(0 0 1) orthorhombic AlGaP2 surface in Pmmn, orthorhombic, thickness t = 7.2 Å
functional: PBEsol
surface energy σ: 0.64 J m-2

HgCd2ZnO4 in P3m1, (11-20) surface, 5.2 Å film
functional: SevenNet-0 (machine-learned potential)
surface energy σ: 0.47 J m-2

(11-20) trigonal Pb2SnSe3 surface in P-3m1, trigonal, thickness t = 6.4 Å
functional: RPBE
remark: doubtful: it includes the strain energy of another functional's geometry
surface energy σ: 0.34 J m-2

(1 0 0) orthorhombic FeTeSe surface in Pmn21, orthorhombic, thickness t = 5.6 Å
functional: PBE
remark: doubtful
surface energy σ: 0.97 J m-2

(1 0 0) orthorhombic CoNi2Si6 surface in Immm, orthorhombic, thickness t = 5.7 Å
functional: PBE
surface energy σ: 1.50 J m-2

(10-10) trigonal PtCu5 surface in P-3m1, trigonal, thickness t = 4.5 Å
functional: SevenNet-l3i5 (machine-learned potential)
surface energy σ: 1.64 J m-2

(1 1 1) L12 PtAu3 surface, thickness t = 4.7 Å
functional: EAM (force field)
surface energy σ: 0.53 J m-2

CoFe in Cmmm, (100) surface, 7.0 Å film
functional: r2SCAN
remark: doubtful: it includes the strain energy of another functional's geometry
surface energy σ: 2.75 J m-2

NiCoO2 in R-3m, (11-20) surface, 7.0 Å film
functional: PBEsol
surface energy σ: 1.47 J m-2

(11-20) wurtzite GaSb surface, thickness t = 4.3 Å
functional: PET-OMat-S (machine-learned potential)
surface energy σ: 0.36 J m-2

(0 1 0) monoclinic Hg2SSe surface in Cm, monoclinic, thickness t = 8.5 Å
functional: PBE
remark: doubtful: it includes the strain energy of another functional's geometry
surface energy σ: 0.10 J m-2

(0 0 1) monoclinic ZnWO4 surface, thickness t = 7.5 Å
functional: PBEsol
remark: doubtful: it includes the strain energy of another functional's geometry
surface energy σ: 1.36 J m-2